## TiMg6O8 [Fm-3m, No. 225], neutral H at an interstitial site, 30-atom cell, from the pure elements
r²SCAN results
defect formation energy: 1.72 eV

## BiAu4Pd3 [I4/mmm, No. 139], Pt on the Pd site (next to 8 Au and 4 Pd), 1 in 15
optB88-vdW results
electronic DOS in a window of about ±0.4 eV centered on the Fermi energy: 0.469 states/eV per atom

## CdMgSTe [Pmc21, No. 26]
r²SCAN results
density: 4.270 g/cc
mean nearest-neighbour distance: 2.565 Å
a-axis lattice constant: 4.375 Å
unit cell dimension b: 7.473 Å
cell length c: 7.051 Å
mean nearest-neighbour (NN) distance of tellurium for a coordination number of 4: 2.798 Å

## Pb2ZnCdCs4 [C2/m, No. 12]
HSE06 results
calculated largest energy gap near the Fermi level: 0.568 eV
calculated energy gap between occupied and unoccupied states: 0.568 eV

## CV2 [P-3m1, No. 164], Sn on the vanadium site, 1 in 18
PBEsol results
electronic DOS in a window of about ±0.4 eV centered on the Fermi energy: 0.597 states/eV per atom

## Ni4AgIn [F-43m]
BEEF-vdW results
remark: not the ground state; doubtful
electronic DOS in a window of about ±0.4 eV centered on the Fermi energy: 0.998 states/eV per atom

## Ir3Sc4 (0001) [R-3m, No. 166], 14.6 Å film
mBEEF results
vacuum work function: 2.94 eV

## GaV4MgC2 (11-20) [P-6m2, No. 187], 4.4 Å film
PET-OMAD-S (machine-learned potential) results
specific surface energy: 2.61 J/m²

## TbIr2B2 [Fddd], (010) surface, 9.2 Å film
PBEsol results
vacuum work function: 4.58 eV

## Gd4Ca3O9 [R3, No. 146], Sr on the Ca site (site 3 of 3), 1 in 6
PBEsol results
substitution energy E_sub: 0.21 eV

## PtCaSi [P213, No. 198]
r2SCAN+D3(BJ)+SOC results
electronic DOS in a window of about ±0.4 eV centered on the Fermi energy: 0.242 states/eV per atom

## Hf2ScB6 [P-31m, No. 162]
OFR2 results
electronic DOS in a window of about ±0.4 eV centered on the Fermi energy: 0.173 states/eV per atom

## ZnGd2O4 [C2/m, No. 12], Ag on the Zn site, 1 in 4
r²SCAN results
substitution energy E_sub: 3.18 eV

## SnGe5Se3Te3 [Cm, No. 8], As on the Se site (next to 6 Ge), 1 in 9
r²SCAN results
a-axis lattice constant: 14.67 Å
unit cell dimension b: 4.057 Å
cell length c: 12.09 Å
mean dopant–neighbour distance over the 6 closest atoms: 2.821 Å
per-atom volume change ΔV/V_0: -2.184 %

## Ru2VMg [P4/mmm, No. 123], neutral Mg antisite on the vanadium site, 32-atom cell, from the pure elements
r²SCAN results
defect formation energy: 2.16 eV

## ScCuIn [P63/mmc], (11-20) surface, 9.0 Å film
r2SCAN+SOC results
vacuum work function: 4.34 eV